Computed values

Task: estimate the DFT-LDA result for TeAsCl (space group P3m1).
Answer: average electron effective mass 0.18 mₑ